Computed values

compound & case & theory & remark & (+2/0) charge transition level above the VBM of amorphous Al$_{2}$O$_{3}$ [eV] \\
\hline
an O vacancy near the interface of amorphous Al2O3 on amorphous SiO2 & 0.5 Å into the amorphous SiO2 from interface 1 & TASK & one site in one model; a lower state of another sort isn't counted; the same calculation in HSE06 missed its lab check & 1.30 \\